At the PBE level, the NbTiSi4 (010) surface (Amm2, #38) (7.1 Å film) shows a DOS within ~0.2 eV of EF of 0.494 states/eV per atom.

According to LDA, the Ga2Li3 (0001) surface (R-3m, #166) (9.2 Å film) has a DOS within ~0.2 eV of EF of 0.447 states/eV per atom.

At the PBEsol level, a slab cut parallel to the (001) plane of WGeSi (about 12 Å thick ({110} on the underlying tetragonal axes)) shows a DOS within ~0.2 eV of EF of 0.631 states/eV per atom.

According to PBE, a slab cut parallel to the (100) plane of Al3Ta (about 8 Å thick, with Pd for the outermost Al) has a DOS within ~0.2 eV of EF of 0.845 states/eV per atom.

According to PBEsol, Cr3VB3C (Amm2, #38) has a DOS within ~0.2 eV of EF of 0.656 states/eV per atom.

According to PBEsol, a slab cut parallel to the (0001) plane of Hg3Li (about 7 Å thick, with Au for the outermost Hg) has a DOS within ~0.2 eV of EF of 0.351 states/eV per atom.

According to PBEsol, the (11-20) surface of Ca2P (R-3m) (18.7 Å film) has a DOS within ~0.2 eV of EF of 0.546 states/eV per atom.

According to PBEsol, the (10-10) surface of Fe2P-type Pt2Ge (P-62m) (17.7 Å film) has a DOS within ~0.2 eV of EF of 0.281 states/eV per atom.

At the vdW-DF-cx level, an isolated sheet of ordered Zr0.5Ti0.5Se2 (P2/m, #10) (1 layer) (remark: doubtful) shows a DOS within ~0.2 eV of EF of 0.150 states/eV per atom.

According to PBE, the ReTe2 (001) surface (Pa-3, #205) (13.1 Å film) has a DOS within ~0.2 eV of EF of 0.568 states/eV per atom.

According to PBE+D4, an isolated sheet of AlCuAsI (R3m, #160) (4 layers) has a DOS within ~0.2 eV of EF of 0.366 states/eV per atom.

According to PBEsol, fully lithiated graphite (LiC6) has a DOS within ~0.2 eV of EF of 0.158 states/eV per atom.

According to PBEsol, the Al3Rh (111) surface (Pm-3m, #221) (6.7 Å film) has a DOS within ~0.2 eV of EF of 0.422 states/eV per atom.

At the PW91 level, MnP-type MoAs (Pnma, #62) shows a DOS within ~0.2 eV of EF of 0.581 states/eV per atom.

According to PBEsol, Li4Ag2PbBi (R3m) has a DOS within ~0.2 eV of EF of 0.204 states/eV per atom, a G_VRH of 19.44 GPa, a Young's modulus (Voigt–Reuss–Hill average) of 51.16 GPa, a single-crystal elastic constant C11 of 87.80 GPa, a single-crystal elastic constant C12 of 31.04 GPa and a single-crystal elastic constant C13 of 19.60 GPa.

At the r2SCAN level, LaY (P3m1) shows a DOS within ~0.2 eV of EF of 1.496 states/eV per atom and an average electron speed at the Fermi level of 2.293 10⁵ m/s.

At the PBEsol level, the (010) surface of IrPtSi2 (Pmc21) (12.0 Å film) (remark: doubtful) shows a DOS within ~0.2 eV of EF of 0.196 states/eV per atom.

At the RPBE level, TiCo (Pm-3m, #221) shows a DOS within ~0.2 eV of EF of 0.938 states/eV per atom and an average electron speed at the Fermi level of 3.479 10⁵ m/s.

According to PBEsol, the (10-10) surface of CoNi (R-3m) (5.6 Å film) has a DOS within ~0.2 eV of EF of 1.410 states/eV per atom, a spin polarization near the Fermi level of -78.18 % and a highest spin moment of any atom of 1.846 μB.

At the r2SCAN+rVV10 level, CoFeB2 (Amm2, #38) shows a DOS within ~0.2 eV of EF of 0.547 states/eV per atom, an average electron speed at the Fermi level of 2.217 10⁵ m/s, a spin polarization near the Fermi level of -31.19 % and a highest spin moment of any atom of 1.558 μB.

According to LDA, the W3Ge2Si4 (010) surface (C2/m, #12) (4.6 Å film) has a DOS within ~0.2 eV of EF of 0.611 states/eV per atom.

At the PBE level, the (010) surface of FeB-type YNi (Pnma) (6.2 Å film) shows a DOS within ~0.2 eV of EF of 0.683 states/eV per atom.

At the PBE+D3(BJ) level, an isolated sheet of SnTaSe4 (P2/m, #10) (2 layers) shows a DOS within ~0.2 eV of EF of 0.401 states/eV per atom.

At the PBE level, the beta-tin-type InSb (100) surface (17.4 Å film) shows a DOS within ~0.2 eV of EF of 0.434 states/eV per atom.